MoSeTe, two-dimensional crystal, strained +1.5% along both in-plane axes by PET-MAD-S 1.6 (machine-learned potential) (remark: without LO-TO splitting) => top zone-centre optical mode 310 1/cm